First-principles data

With r2SCAN+SOC, we obtain for the (110) surface of PtAg2Cu3 [Pmmm] (8.8 Å film) (remark: doubtful: it includes the strain energy of another functional's geometry) a surface formation energy of 1.19 J m-2. Calculations on Mg4Au3Cu [R-3m] with BLYP (remark: doubtful: it includes the strain energy of another functional's geometry) yield a heat of formation of -0.56 eV atom⁻¹. Calculations on a Nb2Sn3(001) slab [Cmce] (10.6 Å thick) with HSE06 hybrid DFT (remark: doubtful: it includes the strain energy of another functional's geometry) yield a surface formation energy of 1.48 J m-2. Calculations on HfZr5VSb2 [Amm2] with r2SCAN meta-GGA yield a vL (polycrystal) of 4.620 km/s, a transverse acoustic velocity vT in polycrystalline form of 2.330 km/s and an elastic-constant Debye temperature TD of 278.7 K. Calculations on the (10-10) surface of TiNbMo4Ru2 [R-3m] (3.8 Å film) with HSE12s yield a workfunction of 3.86 eV. Calculations on Hf4AlC3 [P63/mmc] with PET-OMat-S (machine-learned potential) yield a compression modulus of 169 GPa. With HSE06 hybrid DFT, we obtain for Fe substituting for Ti in CaTi2O4 [Cmcm] (1 in 12) (remark: doubtful: the cell isn't fully relaxed) a DOS near EF (about ±0.4 eV) of 0.008 states/eV per atom, a total spin moment ms of the cell of 4 μB and a largest local spin magnetic moment μ_spin of 3.496 μB. Calculations on a BaScAuS3(010) slab [P21/m] (7.8 Å thick) with DFT-LDA yield a theoretical direct band gap of 1.947 eV.